HgCrTeO₆ (space group P312); r2SCAN; shear modulus 34 GPa; Young's modulus 93 GPa
ScMg₂Zn (space group Pmma); r2SCAN; mass per unit volume 3.26 g/cm3; E_hull (compound itself excluded from the hull) 54 meV/atom; E_coh 2.38 eV/atom; Fermi-level density of states 0.61 per eV per atom
Zr₂ZnN (space group Cmcm), gap: HSE06; r2SCAN, with independent particles; layer thickness d (OD = 3, λ = 193 nm) 50 nm; Re(ñ) of the film at 193 nm 2.01; k_film(193 nm) 2.10
ZnInAsTe (space group Pmn21); HSE06; computed minimum direct energy gap 1.24 eV; computed E_gap with SO coupling 1.03 eV
Ag₂MgSiTe₄ (space group I4̄); r2SCAN; mass per unit volume 5.17 g/cm3; E_hull (compound itself excluded from the hull) 6 meV/atom; E_coh 2.99 eV/atom
NbSi(210) surface (space group Pnma); r2SCAN; E_surf 1.3 J m⁻²
Ag₂GeTe₂S (space group Cmc2₁); r2SCAN+rVV10; average volume per atom 27 Å^3/atom
Nb₃W₂Mo₄(112̄1) surface (space group P3̄m1); r2SCAN; E_surf 3.3 J m⁻²
Sc₃GaO₆ (space group Cmc2₁); DD-r2SCANH with spin-orbit coupling; energy by which the lowest direct gap exceeds the band gap with the DD-r2SCANH functional 0.12 eV
Mg₂Sn₃O₈ (space group P6₃mc); r2SCAN+U; 4-phonon to total scattering rate ratio τ_4ph⁻¹/τ_tot⁻¹ for heat-carrying modes (phonon BTE, r2SCAN+U, 300 K) 3.0 %
LiY₃Te₄(100) surface (space group I4/mmm); r2SCAN+rVV10; E_surf 0.5 J m⁻²
Ca₃Ge₂P₄ (space group P2₁/c); r2SCAN+rVV10 (remark: without LO-TO splitting); highest optical phonon frequency at Γ 375 cm⁻¹
CuAu-type InGaAs₂; DD-RSH-CAM with spin-orbit coupling; computed energy band gap 0.7 eV; vs measured: Ga0.5In0.5As (alloy): band gap 0.8 eV (polycrystal, 100 K, direct, n = 5e16 to 2.5e18 cm-3, photoconductivity)
Pt₄Cu₃Ge(112) surface (space group I4/mmm); r2SCAN; work function Φ 4.9 eV
HgSbAs (space group R3m); r2SCAN; width of the transparency window above the lowest plasmon 0.32 eV; width of the photon-energy range with indefinite permittivity 0.00 eV; CIELAB chroma 8; color coordinate L* 75; CIE a* -2; b* value -8
orthorhombic gadolinium indate(100) surface; r2SCAN; E_surf 1.3 J m⁻²